Q: What does DFT (r2SCAN) give for the (100) facet of hafnium carbide HfC in Fm3̄m, No. 225 (16.2 Å thick slab, relaxed (1×1) surface cell, cleaved between planes 2.32 Å apart, both surfaces terminated by Hf and C, topmost C atom)?
A: The outward displacement from the ideal bulk position is 0.00 Å, the in-plane displacement from the bulk position is 0.00 Å, the partial charge from Bader analysis is -1.94 e and the shortest C-Hf interatomic distance is 2.322 Å.

Task: estimate the DFT-PBEsol result for the step along [011] on the (100) surface of Co in Fm-3m (unreconstructed, one layer high, from the vicinal (11 -1 1) surface with terraces 13.5 Å wide, for the Co atom with 7 neighbours within 2.94 Å).
Answer: atomic shift from the bulk-truncated position perpendicular to the vicinal plane (positive toward the vacuum) -0.12 Å, average relative bond-length change Δd/d_bulk -2.1 %, mean energy of the filled d states (E_F set to zero) -2.05 eV and magnetic moment on the atom 1.82 Bohr magnetons

Q: What does DFT (r2SCAN) give for the (100) facet of palladium silicide PdSi in Pnma, No. 62 (MnP-type lattice, b < a < c, 16.7 Å slab in a relaxed 1×1 cell, corrugated cleavage with 0.03 Å of interlocking between the sides, both surfaces ending in Pd, the Pd atom 1.92 Å deeper than the outermost atom)?
A: The outward displacement from the ideal bulk position is -0.04 Å, the in-plane displacement from the bulk position is 0.01 Å, the partial charge from Bader analysis is -0.56 e and the shortest Pd-Si interatomic distance is 2.394 Å.

Task: estimate the DFT (r2SCAN) result for the (110) facet of strontium oxide SrO in Fm3̄m, No. 225 (outermost Sr atom of a 16.4 Å thick slab, relaxed 1×1 surface cell, cleaved between atomic planes spaced 1.82 Å apart, both surfaces Sr/O-terminated).
Answer: outward displacement from the ideal bulk position -0.11 Å, in-plane displacement from the bulk position 0.00 Å, partial charge from Bader analysis 1.52 e and shortest Sr-O interatomic distance 2.429 Å

Q: What does DFT-PBEsol give for the open step along [11-2] on the N-ended (111) surface of titanium nitride TiN in Fm3̄m, No. 225 (unreconstructed single-layer step, (7 11 9) vicinal, 13.4 Å terraces, lowest-energy PBEsol edge termination at midway chemical potentials, least-coordinated atom N with 3 neighbours, 1 fewer N per period than bulk plus terraces, Ti atom with 4 neighbours within 2.53 Å)?
A: The atomic shift from the bulk-truncated position perpendicular to the vicinal plane (positive toward the vacuum) is -0.28 Å, the average relative bond-length change Δd/d_bulk is -7.8 % and the mean energy of the filled d states (E_F set to zero) is -3.68 eV.

Task: estimate the DFT-PBEsol result for the open step along [11-2] on the (111) surface of cobalt silicide CoSi₂ (unreconstructed fluorite, (597) vicinal surface with 13.2 Å terraces ending in a whole Si-Co-Si sandwich, step one sandwich high, the third lowest-energy edge configuration from PBEsol at chemical potentials set midway, least-coordinated atom Co with 4 neighbours, 1 Si atom per period short of stoichiometry, averaged over Si with 6 neighbours up to 2.76 Å).
Answer: atomic shift from the bulk-truncated position perpendicular to the vicinal plane (positive toward the vacuum) -0.13 Å and average relative bond-length change Δd/d_bulk -2.1 %

Q: What does DFT (r2SCAN) give for the (101̄0) facet of indium nitride InN in P6₃mc, No. 186 (wurtzite, 18.4 Å thick slab, relaxed (1×1) surface cell, cleaved across the 2.05 Å interlayer spacing, mixed In/N termination on both faces, In atom 0.27 Å below the topmost atom)?
A: The outward displacement from the ideal bulk position is -0.27 Å, the in-plane displacement from the bulk position is 0.18 Å, the partial charge from Bader analysis is 1.41 e and the shortest In-N interatomic distance is 2.041 Å.

Q: What does DFT-PBEsol give for the open step along [11-2] on the (111) surface of nickel silicide NiSi₂ (unreconstructed fluorite, (597) vicinal surface with 13.3 Å terraces ending in a whole Si-Ni-Si sandwich, step one sandwich high, the third lowest-energy edge configuration from PBEsol at chemical potentials set midway, least-coordinated atom Ni with 4 neighbours, 1 Si atom per period short of stoichiometry, averaged over Si with 6 neighbours up to 2.80 Å)?
A: The atomic shift from the bulk-truncated position perpendicular to the vicinal plane (positive toward the vacuum) is -0.13 Å and the average relative bond-length change Δd/d_bulk is -2.0 %.

Task: estimate the DFT (r2SCAN) result for the (101) surface of Bi2O2Se in I4/mmm (anti-ThCr2Si2-type structure, 18.6 Å slab, relaxed in the 1×1 cell, cut between atomic planes 1.10 Å apart, with Bi outermost on both sides, for the O atom 0.18 Å below the outermost atom).
Answer: outward displacement from the ideal bulk position -0.02 Å, in-plane displacement from the bulk position 0.38 Å, partial charge from Bader analysis -1.21 e and shortest O-Bi interatomic distance 2.153 Å

Task: estimate the DFT (r2SCAN) result for the (0001) surface of Cd in P63/mmc (17.4 Å slab, relaxed in the 1×1 cell, cut between atomic planes 2.90 Å apart, for the outermost Cd atom).
Answer: outward displacement from the ideal bulk position -0.02 Å, in-plane displacement from the bulk position 0.00 Å, partial charge from Bader analysis 0.02 e and minimum Cd-Cd distance 2.96 Å

Task: estimate the DFT (r2SCAN) result for the (10-10) surface of MoC in P-6m2 (WC-type structure, 17.7 Å slab, relaxed in the 1×1 cell, cut between atomic planes 1.68 Å apart, with C outermost on one side and Mo on the other, on the side cut with Mo outermost, for the Mo atom 0.39 Å below the outermost atom).
Answer: outward displacement from the ideal bulk position -0.38 Å, in-plane displacement from the bulk position 1.41 Å, partial charge from Bader analysis 1.20 e and shortest Mo-C interatomic distance 2.063 Å

Q: What does DFT (r2SCAN) give for the (101̄0) facet of zinc sulfide ZnS in P6₃mc, No. 186 (wurtzite phase, slab thickness 19.8 Å, relaxation in a 1×1 cell, interlayer spacing at the cut 2.20 Å, mixed Zn–S termination on both sides, outermost surface S)?
A: The outward displacement from the ideal bulk position is 0.13 Å, the in-plane displacement from the bulk position is 0.11 Å, the partial charge from Bader analysis is -0.88 e and the shortest S-Zn interatomic distance is 2.201 Å.

Task: estimate the DFT (r2SCAN) result for the (100) facet of CuPd intermetallic in Pm3̄m, No. 221 (relaxed 1×1 slab with Cu and Pd terminations, thickness 17.9 Å, interlayer spacing at the cut 1.49 Å, outermost Cu of the Cu-terminated surface).
Answer: outward displacement from the ideal bulk position -0.06 Å, in-plane displacement from the bulk position 0.00 Å, partial charge from Bader analysis 0.17 e and shortest Cu-Pd interatomic distance 2.534 Å

Q: What does DFT (r2SCAN) give for the (101̄0) facet of tantalum nitride TaN in P6̄2m, No. 189 (ε-phase structure, 18.0 Å slab, relaxed in the 1×1 cell, cut between atomic planes 1.50 Å apart, with Ta and N outermost on one side and Ta on the other, on the side cut with Ta and N outermost, for the outermost Ta atom) (remark: r2SCAN probably overstates the clean faces' magnetism; may depend on the slab's thickness)?
A: The outward displacement from the ideal bulk position is 0.00 Å, the in-plane displacement from the bulk position is 0.11 Å, the partial charge from Bader analysis is 1.09 e, the shortest Ta-N interatomic distance is 1.913 Å and the magnetic moment on the atom is 0.28 Bohr magnetons.

Q: What does DFT (r2SCAN) give for the (210) facet of zirconium carbide ZrC in Fm3̄m, No. 225 (bulk cleaved between layers separated by 1.05 Å, 15.8 Å slab with Zr and C in each outermost layer, after relaxation in the 1×1 cell, C lying 1.87 Å inward of the outermost atom)?
A: The outward displacement from the ideal bulk position is 0.12 Å, the in-plane displacement from the bulk position is 0.00 Å, the partial charge from Bader analysis is -2.01 e and the shortest C-Zr interatomic distance is 2.215 Å.

Task: estimate the DFT (r2SCAN) result for the (111) facet of Ir₃Ta intermetallic in Pm3̄m, No. 221 (L12 phase, 15.7 Å slab (1×1, relaxed), cut at a 2.25 Å layer spacing, both faces with Ir and Ta outermost, Ta atom 2.11 Å under the outermost atom).
Answer: outward displacement from the ideal bulk position 0.07 Å, in-plane displacement from the bulk position 0.00 Å, partial charge from Bader analysis 1.81 e and shortest Ta-Ir interatomic distance 2.627 Å

Q: What does DFT (r2SCAN) give for the (001) facet of CuAl₂ intermetallic in I4/mcm, No. 140 (C16 structure, 16.8 Å slab, relaxed in the 1×1 cell, cut between atomic planes 1.20 Å apart, with Cu outermost on one side and Al on the other, on the side cut with Cu outermost, for the Cu atom 0.08 Å below the outermost atom)?
A: The outward displacement from the ideal bulk position is 0.13 Å, the in-plane displacement from the bulk position is 0.05 Å, the partial charge from Bader analysis is -1.24 e and the shortest Cu-Al interatomic distance is 2.4 Å.

Q: What does DFT (r2SCAN) give for the (001) facet of Cu₃Sn intermetallic in Pmmn, No. 59 (D0a structure, axes b < c < a, 19.1 Å slab, relaxed in the 1×1 cell, cut between atomic planes 1.51 Å apart, with Sn outermost on both sides, for the outermost Sn atom)?
A: The outward displacement from the ideal bulk position is 0.11 Å, the in-plane displacement from the bulk position is 0.00 Å, the partial charge from Bader analysis is 0.22 e and the shortest Sn-Cu interatomic distance is 2.733 Å.

Q: What does DFT-PBEsol give for a kink in the B step (close-packed, with a triangular microfacet) on the (111) surface of Al in Fm3̄m, No. 225 (Al atom with coordination number 8 (cutoff 3.41 Å) on the unreconstructed (17 19 9) vicinal surface, kink spacing 12.8 Å, terrace width 8.2 Å)?
A: The atomic shift from the bulk-truncated position perpendicular to the vicinal plane (positive toward the vacuum) is -0.01 Å and the average relative bond-length change Δd/d_bulk is -0.1 %.

Q: What does DFT-PBEsol give for a kink in the step along [1-11] on the (110) surface of Ta in Im3̄m, No. 229 (vicinal model: unreconstructed (11 7 2̄), interkink distance = 7.6 Å, terrace width = 9.0 Å, Ta site average for coordination 10 within 3.41 Å)?
A: The atomic shift from the bulk-truncated position perpendicular to the vicinal plane (positive toward the vacuum) is -0.07 Å, the average relative bond-length change Δd/d_bulk is -1.3 % and the mean energy of the filled d states (E_F set to zero) is -1.60 eV.

Q: What does DFT (r2SCAN) give for the (311) surface of Ru in Fm-3m (16.0 Å slab, relaxed in the 1×1 cell, cut between atomic planes 1.14 Å apart, for the outermost Ru atom) (remark: r2SCAN probably overstates the clean faces' magnetism)?
A: The outward displacement from the ideal bulk position is -0.16 Å, the in-plane displacement from the bulk position is 0.02 Å, the partial charge from Bader analysis is -0.07 e and the minimum Ru-Ru distance is 2.54 Å.

Task: estimate the r2SCAN+rVV10 result for the (101̄0) facet of zirconium sulfide ZrS₂ in P3̄m1, No. 164 (1T polytype, 15.9 Å slab relaxed in a 1×1 surface cell, cleaved between atomic planes 1.06 Å apart, S-terminated on both sides, surface S atom).
Answer: outward displacement from the ideal bulk position 0.17 Å, in-plane displacement from the bulk position 0.15 Å, partial charge from Bader analysis -1.03 e and shortest S-Zr interatomic distance 2.446 Å